First-principles data

Task: estimate the r2SCAN result for the recoil ejection of Mo from the surface of monolayer of MoS2 with S replaced by F at 1.4 per nm² (outward normal recoil of Mo (5 Mo-S, 1 Mo-F surface bonds, depth 1.58 Å below the top atom), cell area 1.40 nm², 0 K).
Answer: mean length of its Mo-S bonds to the surface (before the kick) 2.40 Å, length of its Mo-F bond to the surface (before the kick) 2.16 Å, Bader charge of the kicked Mo (before the kick) 1.21 e, mean Bader charge of the F bonded to it (before the kick) -0.69 e and mean Bader charge of the S bonded to it (before the kick) -0.56 e